monoclinic InGa<sub>2</sub>Se<sub>3</sub> (Cm), gap: HSE06, wavelength: 589, thickness: 500 by r2SCAN with spin-orbit coupling, by independent particles and with the shift to HSE06's gap => upper limit of solar power conversion efficiency (PCE) for a 500 nm film with SOC included 15.7 %, high-frequency dielectric constant in the independent-particle approximation with spin-orbit coupling 7.34